DFT results

At the RPBE level, silicon-on-vanadium-site plus vanadium monovacancy pair in VSi₂ in P6₂22 (remark: not checked against measurements; uses lower magnetic states in which it wasn't relaxed) shows an association energy (V vacancy and Si on V's site, energy released on pairing) of 0.32 eV.
At the RPBE level, a V_Al center in OsAl in Pm-3m (remark: not checked against measurements; its lowest form is Os vacancy plus Os on Al's site; uses lower magnetic states in which it wasn't relaxed) shows an association energy (Os vacancy and Os on Al's site, energy released on pairing) of 0.42 eV.